Calculated properties

Q: What does rev-vdW-DF2 give for RuOF on B-precovered Ru(0001) (23.6 B/nm²) (in-plane cell area 1.02 nm²) (remark: a pose with a barely broken bond is lower; an adsorbed state may be short-lived; the layer has a lower arrangement that the search missed; the search may have missed a lower arrangement of the layer)?
A: The nearest surface B distance from adsorbate Ru is 1.99 angstrom, the shortest bond from adsorbate Ru to surface Ru is 2.63 angstrom, the nearest surface B distance from adsorbate F is 1.43 angstrom, the nearest surface B distance from adsorbate O is 1.44 angstrom, the adsorbate Ru–F bond length is 2.33 angstrom and the adsorbate Ru–O bond length is 2.23 angstrom.